First-principles data

A surface Pd atom (bonded to H and 9 Pd; level with the adsorbate-free surface's top heavy atom; one of 6 alike) beside reacted GeH4 (split into GeH (on Pd) and 3 × H (on Pd)) on clean Pd(111) surface (at a coverage of 0.95/nm²) was studied in r2SCAN on r2SCAN+rVV10 geometries (remark: other products may be lower), where its Bader charge of Pd (ground state) equals 0.00 e and its Bader charge of Pd (with the core hole, counting its charge) equals 0.18 e.